Q: What does r2SCAN, for the best-conducting or the mean polarisation give for rhombohedral Y14N9S5 [#166]?
A: The lowest plasmon energy (best-conducting or mean polarization) is 1.98 eV.